{"formula": "InGaAl4N6", "sg": "Cm", "case": "-3% biaxial strain in the (010) plane, other dimensions held", "xc": "PET-MAD-S 1.6 (machine-learned potential)", "energy difference ΔE with respect to the unstrained lattice [meV/atom]": 30.28, "average in-plane stress (tensile positive) [GPa]": -15.03}